First-principles data

* Hf3C2N (P-3m1), (10-10) surface, 8.4 Å film: r²SCAN average DOS within approximately ±0.2 eV of the Fermi level 0.526 states/eV per atom